DFT results

According to PBEsol, Cr2GaC [R3m] has a lattice constant a of 2.821 Å, a lattice constant c of 18.68 Å, a density of 7.189 g/cm³, a mean distance to the nearest neighbour of 2.109 Å and a shortest distance between two atoms of 1.942 Å. Experimentally, Cr2GaC (P63/mmc) has a density of 6.81 g/cm³ (theoretical density from lattice parameters). At the r²SCAN+SOC level, Ag substituting for Si in FeB-type TiSi [Pnma] (1 in 16) shows a density of states within about 0.4 eV of the Fermi level of 0.478 states/eV per atom. According to r²SCAN-L, SrCa5Pt3Li3 [Cm] (remark: doubtful: it includes the strain energy of another functional's geometry) has a formation energy of -0.54 eV/atom. According to PET-OMAD-S (machine-learned potential), the point defect Au_Ta^× in TaAu4 [C2/m] (30-atom supercell, Au-rich conditions) has a formation energy of -0.29 eV. At the r²SCAN level, triclinic CuWO4 (remark: not the ground state) shows a formation energy of -1.79 eV/atom. Experimentally, CuWO4 (P-1) has a formation enthalpy of -1105 kJ/mol (298 K). According to HISS, the (001) surface of BaAuGa [P213] (10.4 Å film) (remark: doubtful: it includes the strain energy of another functional's geometry) has a surface energy of 0.76 J/m2. At the HSEsol level, the (100) surface of MgLaY [I4mm] (9.4 Å film) shows a density of states within about 0.2 eV of the Fermi level of 0.704 states/eV per atom. At the PBE0 level, Cu3AgSn2S4Se2 [P1] (remark: doubtful: the step to a band edge, which was taken from another method's bands, may not hold here) shows a calculated band gap of 1.20 eV. At the TPSS level, NaAuI3(010) [C2/m] (film thickness 8.1 Å) (remark: doubtful: it includes the strain energy of another functional's geometry) shows a surface energy of 0.02 J/m2. According to PET-OMAD-S (machine-learned potential), Cd4Sn3GeAs8 [I-4m2] has a shear modulus (Hill average) of 22.34 GPa, a Young's modulus (Hill average) of 59.00 GPa, a highest zone-centre vibration of the computed cell of 236.4 cm⁻¹, an energy of mixing from CdGeAs2 and CdSnAs2 in the P-4m2 structure of 3.785 meV/atom, a Poisson's ratio (Hill average) of 0.321 and a longitudinal speed of sound in a polycrystal of 3.879 km/s. According to r²SCAN+D3(BJ)-ATM, Sb substituting for S in stannite Cu2ZnSiS4 [I-42m] (1 in 16) (remark: doubtful) has a net spin moment of the cell of 0.333 μB and a largest spin moment on one atom of 0.054 μB. At the PET-OMat-S (machine-learned potential) level, the point defect Co_Fe in Fe2PtNiN [P4/mmm] (1 of 12 replaced) shows a substitution energy of 0.31 eV. According to HSE06, Fr2NbSeBr5(100) [I4mm] (film thickness 15.1 Å) has a calculated band gap of 2.43 eV. At the HSE06 level, CsNa2F3(010) [Immm] (film thickness 4.6 Å) shows a surface energy of 0.26 J/m2. According to HSE12, ordered AlAs0.5Sb0.5(11-20) [P3m1] (film thickness 8.3 Å) has an electron affinity of 3.55 eV. At the r²SCAN level, the point defect Sb_Mo in NbMoCN [P-6m2] (1 of 8 replaced) shows a density of states within about 0.4 eV of the Fermi level of 0.407 states/eV per atom.